DFT results

With DFT (PBEsol), we obtain for the (010) surface of BaSb2 (C2/m) (5.1 Å film) (remark: doubtful: it includes the strain energy of another functional's geometry) a specific surface energy of 0.32 J m-2.

Calculations on the (010) surface of Ta₂NbN₃ (Imm2) (9.0 Å thick) with MACE-MPA-0 (machine-learned potential) yield a specific surface energy of 2.20 J m-2.

With DFT (PBE), we obtain for the (110) surface of rock-salt TiN (4.5 Å thick) a specific surface energy of 2.79 J m-2.

With DFT-LDA, we obtain for the (010) surface of InSb (Pmmn) (17.5 Å thick) a specific surface energy of 0.47 J m-2.

With r2SCAN meta-GGA, we obtain for the (112̄0) surface of Ru₄Co₃ (R3̄m) (6.5 Å thick) (remark: doubtful: it includes the strain energy of another functional's geometry) a specific surface energy of 2.60 J m-2.

With PET-OMAD-S (machine-learned potential), we obtain for the (100) surface of ZrNiSi₂ (Pmn2₁) (7.7 Å thick) a specific surface energy of 1.61 J m-2.

Calculations on the (100) surface of SnSi₂CGe₂ (Imm2) (5.4 Å thick) with MACE-MPA-0 (machine-learned potential) yield a specific surface energy of 0.61 J m-2.

With r2SCAN meta-GGA, we obtain for the (010) surface of TiSi (Cmmm) (12.3 Å film) a specific surface energy of 1.19 J m-2.

Calculations on the (010) surface of FeCoNi (Imm2) (7.0 Å thick) with MACE-MPA-0 (machine-learned potential) yield a specific surface energy of 2.46 J m-2.

With DFT (PBEsol), we obtain for the (111) surface of Cu3Au-type TiZn₃ (6.7 Å thick) a specific surface energy of 1.68 J m-2.

With PBE+U, we obtain for the (112̄0) surface of CuCrS₂ (R3m) (6.9 Å thick) (remark: doubtful: it includes the strain energy of another functional's geometry) a specific surface energy of 0.78 J m-2.

With PET-OMat-S (machine-learned potential), we obtain for the (001) surface of PdSn₄ (Ccce) (9.6 Å thick) a specific surface energy of 0.56 J m-2.

Calculations on the (001) surface of TiGeSi (P2/c) (8.6 Å film) with DFT (PBEsol) yield a specific surface energy of 1.91 J m-2.

With WC, we obtain for the (11-20) surface of Al2PAs (R3m) (3.9 Å film) (remark: doubtful: it includes the strain energy of another functional's geometry) a specific surface energy of 0.73 J m-2.

With DFT (PBE), we obtain for the (101̄0) surface of HfTaC₂ (R3̄m) (4.6 Å thick) (remark: doubtful: it includes the strain energy of another functional's geometry) a specific surface energy of 4.00 J m-2.

Calculations on the (112̄0) surface of CdZrCSe (P3m1) (8.0 Å thick) with PW91 (remark: doubtful: it includes the strain energy of another functional's geometry) yield a specific surface energy of -0.15 J m-2.